## InCuPdTa (F-43m, #216)
PET-OMat-S (machine-learned potential) results
ΔHf: -0.1 eV atom⁻¹

## Al4InP4Sb (Imm2, #44)
r2SCAN meta-GGA results
ΔHf: -0.5 eV atom⁻¹

## ZnBaGe2O6 (R-3, #148)
r2SCAN meta-GGA results
ΔHf: -2.1 eV atom⁻¹

## LuInO3 (Cmc21)
MACE-MPA-0+D3(BJ) (machine-learned potential) results
remark: doubtful
ΔHf: -2.8 eV atom⁻¹

## Ta7Ge (I4/mmm, #139)
DFT (PBEsol) results
ΔHf: 0.0 eV atom⁻¹

## Ru3WNb2Ti2 (I4mm, #107)
optB86b-vdW results
remark: doubtful: it includes the strain energy of another functional's geometry
ΔHf: -0.4 eV atom⁻¹

## SeS2 (R-3m)
RPA@r2SCAN results
ΔHf: 0.3 eV atom⁻¹

## HgPbF6 (R-3)
r2SCAN meta-GGA results
remark: doubtful
ΔHf: -1.9 eV atom⁻¹

## AlMo3 (Fm-3m)
HSE06 hybrid DFT results
ΔHf: 0.0 eV atom⁻¹

## TiAl2BaO6 (I-42m, #121)
MACE-MPA-0 (machine-learned potential) results
ΔHf: -2.8 eV atom⁻¹

## VLi7O6 (R3, #146)
rVV10 results
remark: doubtful: it includes the strain energy of another functional's geometry
ΔHf: -2.2 eV atom⁻¹

## BaSrPt (P4/nmm)
r2SCAN meta-GGA results
ΔHf: -0.6 eV atom⁻¹

## W3CrC2N2 (P-6m2, #187)
optB86b-vdW results
ΔHf: -0.3 eV atom⁻¹

## RbTe3 (C2/m, #12)
HSE06 hybrid DFT results
remark: doubtful: it includes the strain energy of another functional's geometry
ΔHf: -0.5 eV atom⁻¹

## SrFe2Se4 (I4/m)
SevenNet-0 (machine-learned potential) results
ΔHf: -0.7 eV atom⁻¹

## cubic ScK3F6
DFT (PBEsol) results
ΔHf: -3.3 eV atom⁻¹

## Ga2InBSb4 (P-4m2, #115)
WC results
remark: doubtful: it includes the strain energy of another functional's geometry
ΔHf: 0.1 eV atom⁻¹

## AlYLa2O6 (I4/m, #87)
DFT (PBEsol) results
ΔHf: -3.4 eV atom⁻¹

## Sn3SSe3Te2 (P3m1)
r2SCAN-L results
remark: doubtful: it includes the strain energy of another functional's geometry
ΔHf: -0.3 eV atom⁻¹

## GaPtLaSi (Cmcm, #63)
BEEF-vdW results
ΔHf: -0.9 eV atom⁻¹

## UHg2 (P6/mmm)
HSE06 hybrid DFT results
ΔHf: -0.3 eV atom⁻¹
expt.: formation enthalpy = -3.9 kcal/mol

## Al3Cu2Rh (P-3m1, #164)
HSE06 hybrid DFT results
ΔHf: -0.6 eV atom⁻¹

## PbCoIrO6 (P-31c, #163)
r2SCAN meta-GGA results
ΔHf: -1.0 eV atom⁻¹

## FeAs (I41md, #109)
WC results
remark: doubtful: it includes the strain energy of another functional's geometry
ΔHf: 0.1 eV atom⁻¹
expt.: FeAs (westerveldite, Pnma): formation enthalpy = -43.51 kJ/mol, or -0.2255 eV/atom (298.15 K)